Simulation summary

| Compound | Symmetry | System | Method | Result |
|---|---|---|---|---|
| Br6 Mo1 | P3̄1m, No. 162 | at 1.5 GPa | LDA | average volume per atom 24.8 Å³/atom |
| O4 Rb1 Se1 | P1̄, No. 2 | fixed KSeO₄ cell | HSE06 | computed smallest direct gap 5.883 eV |
| Mg1 Pb4 S5 | R3m, No. 160 | - | r2SCAN+rVV10 | formation enthalpy -0.71 eV atom⁻¹ |
| La2 P1 | I4₁/amd, No. 141 | - | PBEsol | formation enthalpy -0.93 eV atom⁻¹ |